DFT results

ZrCr2AlC2 in P63/mmc / PBEsol+DMFT / largest persistent d-electron local moment in the paramagnet: 1.128 μ_B / highest instantaneous on-site magnetic moment of the d electrons: 2.218 μ_B / quasiparticle mass enhancement factor m*/m_b: 2.287